1. amorphous Ga-Zn-O with Ga:Zn = 1:2, O atom (bonded to 1 Ga and 2 Zn at 1.82 to 1.94 Å), quenched, defect-free, sample ID 6: r2SCAN (remark: such values missed their lab check; a learned potential made the glass) ¹⁷O quadrupole coupling C_Q (eQV_zz/h) 4.69 MHz, η$_{Q}$ 0.71
2. amorphous In-Ga-O with In:Ga = 1:2, O atom (bonded to 1 In and 2 Ga; 1.86 Å from the defect) at an O vacancy holding two H (charge +2; as one H on metal and a hydroxyl; the missing O was bonded to 2 Ga; nearest metals Ga at 1.8 Å, Ga at 2.0 Å, Ga at 2.7 Å, In at 3.3 Å and In at 3.5 Å): LAK on r²SCAN geometries (remark: such values missed their lab check; a learned potential made the glass) ¹⁷O quadrupole coupling C_Q (eQV_zz/h) 3.94 MHz
3. amorphous In-Ga-O with In:Ga = 2:1, O atom (bonded to 2 In and 2 Ga; 2.88 Å from the defect) at interstitial H (charge -1; as a hydroxyl; nearest metals Ga at 2.5 Å, In at 2.7 Å, In at 2.8 Å, In at 3.0 Å and In at 3.1 Å): LAK on r²SCAN geometries (remark: such values missed their lab check; a learned potential made the glass; it may ionize in a larger cell; metals trap two of the electrons, and in HSE06 such forms are almost never as stable as charge +1; includes a lasting rearrangement of the glass) ¹⁷O quadrupole coupling C_Q (eQV_zz/h) 1.89 MHz
4. amorphous In-Ga-O with In:Ga = 1:1, O atom (bonded to 1 In and 2 Ga; 2.57 Å from the defect) at an O vacancy holding one H (charge -1; as H on metal; the missing O was bonded to 2 In and 2 Ga; nearest metals Ga at 1.9 Å, In at 2.1 Å, In at 2.2 Å, Ga at 2.3 Å and Ga at 3.6 Å): r2SCAN (remark: such values missed their lab check; a learned potential made the glass; metals trap two of the electrons, and in HSE06 such forms are almost never as stable as charge +1) ¹⁷O quadrupole coupling C_Q (eQV_zz/h) 6.18 MHz, η$_{Q}$ 0.43
5. a-InGaZnO (In:Ga:Zn = 1:3:6), O atom (bonded to 1 In, 1 Ga and 2 Zn; 3.62 Å from the defect) at interstitial H (charge +1; as a hydroxyl; nearest metals Ga at 2.4 Å, Ga at 2.5 Å, Zn at 2.6 Å, Zn at 2.7 Å and Ga at 2.9 Å): HSE06 on r²SCAN geometries (remark: such values missed their lab check; a learned potential made the glass) ¹⁷O quadrupole coupling C_Q (eQV_zz/h) 3.00 MHz
6. amorphous InGaZnO$_{4}$ cooled from the melt at 3 K/ps, O atom (bonded to 1 In, 1 Ga and 1 Zn; 2.93 Å from the defect) at an O vacancy holding one H (charge -1; as H on metal; the missing O was bonded to 2 In and 1 Zn; nearest metals In at 1.8 Å, In at 1.9 Å, Zn at 2.2 Å, Ga at 3.3 Å and Zn at 3.5 Å): r2SCAN (remark: such values missed their lab check; a learned potential made the glass; it may ionize in a larger cell; metals trap two of the electrons, and in HSE06 such forms are almost never as stable as charge +1) ¹⁷O quadrupole coupling C_Q (eQV_zz/h) 5.66 MHz, η$_{Q}$ 0.16
7. amorphous Ga-Zn oxide (Ga:Zn = 2:1), O atom (bonded to 2 Ga and 1 Zn; to 2 Ga and 2 Zn without the defect; 2.90 Å from the defect) at an O vacancy (charge 0; the missing O was bonded to 2 Ga and 1 Zn; nearest metals Ga at 1.4 Å, Ga at 1.6 Å, Zn at 2.4 Å, Ga at 3.1 Å and Ga at 3.3 Å): LAK on r²SCAN geometries (remark: such values missed their lab check; a learned potential made the glass) ¹⁷O quadrupole coupling C_Q (eQV_zz/h) 4.03 MHz
8. a-InGaZnO (In:Ga:Zn = 3:1:1), O atom (bonded to 3 In and 1 Ga at 1.90 to 2.38 Å), quenched, defect-free, sample ID 6: HSE06 on r²SCAN geometries (remark: such values missed their lab check; a learned potential made the glass) ¹⁷O quadrupole coupling C_Q (eQV_zz/h) 2.39 MHz
9. a-InGaZnO (In:Ga:Zn = 4:1:1), O atom (bonded to 2 In and 1 Zn; 1.97 Å from the defect) at interstitial H (charge +1; as a hydroxyl; nearest metals Zn at 2.5 Å, In at 2.6 Å, In at 2.6 Å, In at 3.3 Å and Zn at 3.4 Å): LAK on r²SCAN geometries (remark: such values missed their lab check; a learned potential made the glass) ¹⁷O quadrupole coupling C_Q (eQV_zz/h) 4.93 MHz
10. a-InGaZnO (In:Ga:Zn = 1:2:1), O atom (bonded to 2 Ga and 2 Zn; 3.07 Å from the defect) at interstitial H (charge +1; as a hydroxyl; nearest metals Ga at 2.4 Å, Ga at 2.4 Å, Zn at 2.6 Å, Zn at 2.7 Å and In at 2.8 Å): r2SCAN (remark: such values missed their lab check; a learned potential made the glass) ¹⁷O quadrupole coupling C_Q (eQV_zz/h) -3.08 MHz, η$_{Q}$ 0.17
11. a-InGaZnO (In:Ga:Zn = 2:3:1), O atom (bonded to 1 Ga and 2 Zn at 1.83 to 1.89 Å), quenched, defect-free, sample ID 6: HSE06 on r²SCAN geometries (remark: such values missed their lab check; a learned potential made the glass) ¹⁷O quadrupole coupling C_Q (eQV_zz/h) 4.83 MHz
12. amorphous In-Zn-O with In:Zn = 2:1, O atom (bonded to 2 In and 1 Zn; to 3 In and 1 Zn without the defect; 1.93 Å from the defect) at an O vacancy (charge +2; the missing O was bonded to 4 In and 1 Zn; nearest metals In at 2.3 Å, In at 2.3 Å, Zn at 2.4 Å, In at 2.4 Å and In at 2.5 Å): r2SCAN (remark: such values missed their lab check; a learned potential made the glass) ¹⁷O quadrupole coupling C_Q (eQV_zz/h) 4.59 MHz, η$_{Q}$ 0.25
13. a-InGaZnO (In:Ga:Zn = 2:1:2), O atom (bonded to 2 In and 1 Zn; 2.95 Å from the defect) at an O vacancy (charge +2; the missing O was bonded to 2 In, 1 Ga and 1 Zn; nearest metals Zn at 2.0 Å, Ga at 2.5 Å, In at 2.6 Å, In at 2.7 Å and Ga at 2.8 Å): r2SCAN (remark: such values missed their lab check; a learned potential made the glass) ¹⁷O quadrupole coupling C_Q (eQV_zz/h) 5.47 MHz, η$_{Q}$ 0.64
14. amorphous In-Ga-O with In:Ga = 1:5, O atom (bonded to 1 In and 2 Ga; 3.67 Å from the defect) at an O vacancy holding one H (charge +1; as H on metal; the missing O was bonded to 1 In and 2 Ga; nearest metals Ga at 1.6 Å, In at 2.3 Å, Ga at 2.7 Å, Ga at 2.9 Å and Ga at 3.2 Å): LAK on r²SCAN geometries (remark: such values missed their lab check; a learned potential made the glass; includes a lasting rearrangement of the glass) ¹⁷O quadrupole coupling C_Q (eQV_zz/h) 6.33 MHz
15. amorphous In-Zn oxide (In:Zn = 1:1), O atom (bonded to 3 In; 3.19 Å from the defect) at interstitial H (charge -1; as a hydroxyl; nearest metals Zn at 2.3 Å, Zn at 2.5 Å, In at 2.8 Å, Zn at 3.3 Å and In at 3.3 Å): LAK on r²SCAN geometries (remark: such values missed their lab check; a learned potential made the glass; it may ionize in a larger cell; metals trap two of the electrons, and in HSE06 such forms are almost never as stable as charge +1) ¹⁷O quadrupole coupling C_Q (eQV_zz/h) 4.75 MHz
16. amorphous In-Zn-O with In:Zn = 1:3, O atom (bonded to 2 In and 2 Zn; 2.65 Å from the defect) at an O vacancy holding one H (charge +1; as H on metal; the missing O was bonded to 1 In and 3 Zn; nearest metals Zn at 1.7 Å, Zn at 2.2 Å, In at 2.2 Å, Zn at 2.5 Å and Zn at 3.2 Å): r2SCAN (remark: such values missed their lab check; a learned potential made the glass) ¹⁷O quadrupole coupling C_Q (eQV_zz/h) 1.53 MHz, η$_{Q}$ 0.32
17. a-InGaZnO (In:Ga:Zn = 10:1:1), O atom (bonded to 3 In; 3.41 Å from the defect) at an O vacancy with one H 2.1 Å away (charge -1; as H on metal; the missing O was bonded to 3 In and 1 Zn; the metals nearest to the vacant site are In at 1.6 Å, In at 1.8 Å, Zn at 2.4 Å, In at 2.8 Å and In at 3.5 Å): LAK on r²SCAN geometries (remark: such values missed their lab check; a learned potential made the glass; it may ionize in a larger cell; metals trap two of the electrons, and in HSE06 such forms are almost never as stable as charge +1; the sign means little, as η is near 1) ¹⁷O quadrupole coupling C_Q (eQV_zz/h) 5.46 MHz
18. amorphous Ga-Zn-O with Ga:Zn = 1:1, O atom (bonded to 2 Ga and 1 Zn; 3.23 Å from the defect) at an O vacancy holding one H (charge +1; as H on metal; the missing O was bonded to 3 Ga; nearest metals Ga at 1.9 Å, Ga at 2.4 Å, Ga at 2.8 Å, Zn at 2.9 Å and Zn at 3.4 Å): r2SCAN (remark: such values missed their lab check; a learned potential made the glass) ¹⁷O quadrupole coupling C_Q (eQV_zz/h) -3.22 MHz, η$_{Q}$ 0.21
19. amorphous In-Ga-Zn oxide (In:Ga:Zn = 3:2:1), O atom (bonded to 2 In and 2 Ga; 2.73 Å from the defect) at an O vacancy holding two H (charge +2; as one H on metal and a hydroxyl; the missing O was bonded to 2 In, 1 Ga and 1 Zn; nearest metals Zn at 1.8 Å, Ga at 1.9 Å, In at 2.8 Å, In at 2.8 Å and In at 3.2 Å): HSE06 on r²SCAN geometries (remark: such values missed their lab check; a learned potential made the glass) ¹⁷O quadrupole coupling C_Q (eQV_zz/h) -2.61 MHz
20. a-InGaZnO (In:Ga:Zn = 5:1:3), O atom (bonded to 2 In and 1 Zn at 2.02 to 2.05 Å), quenched, defect-free, sample ID 5: HSE06 on r²SCAN geometries (remark: such values missed their lab check; a learned potential made the glass; the sign means little, as η is near 1) ¹⁷O quadrupole coupling C_Q (eQV_zz/h) 4.31 MHz
21. a-InGaZnO (In:Ga:Zn = 1:3:2), O atom (bonded to 2 Ga and 2 Zn at 1.84 to 2.16 Å), quenched, defect-free, sample ID 6: HSE06 on r²SCAN geometries (remark: such values missed their lab check; a learned potential made the glass) ¹⁷O quadrupole coupling C_Q (eQV_zz/h) -2.90 MHz
22. amorphous In-Zn-O with In:Zn = 1:2, O atom (bonded to 2 In and 2 Zn; 3.51 Å from the defect) at an O vacancy holding one H (charge -1; as H on metal; the missing O was bonded to 5 Zn; nearest metals Zn at 1.8 Å, Zn at 1.9 Å, Zn at 2.1 Å, Zn at 2.2 Å and Zn at 2.3 Å): HSE06 on r²SCAN geometries (remark: such values missed their lab check; a learned potential made the glass; it may ionize in a larger cell; metals trap two of the electrons, and in HSE06 such forms are almost never as stable as charge +1) ¹⁷O quadrupole coupling C_Q (eQV_zz/h) -3.82 MHz
23. amorphous In-Ga-Zn oxide (In:Ga:Zn = 1:1:2), O atom (bonded to 3 In and 1 Zn; 3.00 Å from the defect) at an O vacancy (charge +2; the missing O was bonded to 4 Zn; nearest metals Zn at 1.9 Å, Zn at 2.2 Å, Zn at 2.4 Å, Zn at 2.7 Å and Zn at 2.9 Å): r2SCAN (remark: such values missed their lab check; a learned potential made the glass) ¹⁷O quadrupole coupling C_Q (eQV_zz/h) 0.92 MHz, η$_{Q}$ 0.70
24. a-InGaZnO (In:Ga:Zn = 3:1:2), O atom (bonded to 2 In and 1 Ga; 3.11 Å from the defect) at an O vacancy with one H 3.6 Å away (charge -1; as H on metal; the missing O was bonded to 3 In and 1 Ga; the metals nearest to the vacant site are Zn at 1.5 Å, Ga at 1.6 Å, In at 2.5 Å, Zn at 2.8 Å and Zn at 3.5 Å): HSE06 on r²SCAN geometries (remark: such values missed their lab check; a learned potential made the glass; it may ionize in a larger cell; metals trap two of the electrons, and in HSE06 such forms are almost never as stable as charge +1) ¹⁷O quadrupole coupling C_Q (eQV_zz/h) 4.76 MHz